First-principles data

Compound & Space group & Theory & Result \\
\hline
Ba4PbTi3O12 & Im-3m & r²SCAN & mean Ba Bader volume 21.0 Å³; mean Pb Bader volume 12.4 Å³; mean Ti Bader volume 7.0 Å³; mean O Bader volume 12.6 Å³ \\
Sc2Zr4In3 & C2/m & r²SCAN & mean Sc Bader volume 13.4 Å³; mean Zr Bader volume 22.0 Å³; mean In Bader volume 29.9 Å³ \\
Ba$_2$CuAu$_6$Si & R-3m, rhombohedral & r²SCAN & mean Ba Bader volume 26.8 Å³; mean Cu Bader volume 13.5 Å³; mean Au Bader volume 26.0 Å³; mean Si Bader volume 10.7 Å³ \\
NiSbTe$_3$ & C2/m, monoclinic & r2SCAN+rVV10 & mean Ni Bader volume 12.6 Å³; mean Sb Bader volume 28.5 Å³; mean Te Bader volume 30.8 Å³ \\
CaY$_2$SnO$_6$ & R-3, rhombohedral & r²SCAN & mean Ca Bader volume 11.6 Å³; mean Y Bader volume 13.6 Å³; mean Sn Bader volume 9.9 Å³; mean O Bader volume 15.3 Å³ \\
Sc$_6$ReO$_{12}$ & R-3, rhombohedral & r²SCAN & mean Sc Bader volume 8.5 Å³; mean Re Bader volume 9.4 Å³; mean O Bader volume 12.9 Å³ \\
Ba$_2$Zn$_3$Sn$_4$Ge & P-4m2, tetragonal & r²SCAN & mean Ba Bader volume 27.9 Å³; mean Zn Bader volume 19.9 Å³; mean Sn Bader volume 30.5 Å³; mean Ge Bader volume 24.8 Å³ \\
Hf4BN2 & Cmcm & r²SCAN & mean Hf Bader volume 13.6 Å³; mean B Bader volume 16.9 Å³; mean N Bader volume 11.9 Å³ \\
Y$_6$Fe$_2$Cu & Immm, orthorhombic & r²SCAN & mean Y Bader volume 22.2 Å³; mean Fe Bader volume 28.0 Å³; mean Cu Bader volume 36.1 Å³ \\
Ta$_2$Rh$_3$Pt$_3$ & Pmmm, orthorhombic & r²SCAN & mean Ta Bader volume 12.0 Å³; mean Rh Bader volume 14.9 Å³; mean Pt Bader volume 17.1 Å³ \\
In3SbSe6 & P21/m & r2SCAN+rVV10 & mean In Bader volume 17.8 Å³; mean Sb Bader volume 22.7 Å³; mean Se Bader volume 30.3 Å³ \\
Fe$_7$P$_4$ & P-6m2, hexagonal & r²SCAN & mean Fe Bader volume 10.0 Å³; mean P Bader volume 14.3 Å³ \\
Cu$_6$Zn$_6$In & Immm, orthorhombic & r²SCAN & mean Cu Bader volume 12.7 Å³; mean Zn Bader volume 13.5 Å³; mean In Bader volume 19.3 Å³ \\
Mg6CrN5 & P63/mcm & r²SCAN & mean Mg Bader volume 5.4 Å³; mean Cr Bader volume 17.5 Å³; mean N Bader volume 19.6 Å³ \\
YRh$_2$Zn & P4/mmm, tetragonal & r²SCAN & mean Y Bader volume 12.8 Å³; mean Rh Bader volume 19.4 Å³; mean Zn Bader volume 13.4 Å³ \\
La8CoNiIr2 & Cmmm & r²SCAN & mean La Bader volume 31.7 Å³; mean Co Bader volume 30.6 Å³; mean Ni Bader volume 32.2 Å³; mean Ir Bader volume 38.5 Å³ \\
GdSi$_2$ (gadolinium disilicide) & I4$_1$/amd, tetragonal & r²SCAN & mean Gd Bader volume 17.7 Å³; mean Si Bader volume 20.3 Å³ \\
TaNiP$_8$ & P-31c, trigonal & r²SCAN & mean Ta Bader volume 13.4 Å³; mean Ni Bader volume 10.7 Å³; mean P Bader volume 16.0 Å³ \\
Ag6InBi & Pmm2 & r²SCAN & mean Ag Bader volume 18.7 Å³; mean In Bader volume 19.3 Å³; mean Bi Bader volume 24.3 Å³ \\
rutile rhodium dioxide & - & r²SCAN & mean Rh Bader volume 10.7 Å³; mean O Bader volume 10.2 Å³ \\
Fe4O5F3 & P1 & r2SCAN+U & mean Fe Bader volume 7.5 Å³; mean O Bader volume 12.7 Å³; mean F Bader volume 11.9 Å³ \\
Ca$_4$MgAl$_3$ & Pbcm, orthorhombic & r²SCAN & mean Ca Bader volume 16.9 Å³; mean Mg Bader volume 18.3 Å³; mean Al Bader volume 44.3 Å³ \\
PtTi$_6$N$_4$ & Cmcm, orthorhombic & r²SCAN & mean Pt Bader volume 24.9 Å³; mean Ti Bader volume 9.0 Å³; mean N Bader volume 11.7 Å³ \\
Mg$_2$Ni(SeO$_3$)$_2$Cl$_2$ & C2/m, monoclinic & r2SCAN+U & mean Mg Bader volume 5.2 Å³; mean Ni Bader volume 10.6 Å³; mean Se Bader volume 14.3 Å³; mean Cl Bader volume 29.5 Å³; mean O Bader volume 14.0 Å³ \\